Y₃GaS₆ in Cmc2₁, orthorhombic by DFT-r2SCAN => strongest infrared line 236 cm-1, strongest infrared line's intensity 651 km/mol, total infrared intensity 4729 km/mol, highest polar longitudinal frequency 386 cm-1
cesium magnesium chloride in P6₃/mmc, hexagonal by r2SCAN+rVV10 and r2SCAN => strongest infrared line 314 cm-1, strongest infrared line's intensity 401 km/mol, total infrared intensity 833 km/mol, highest polar longitudinal frequency 357 cm-1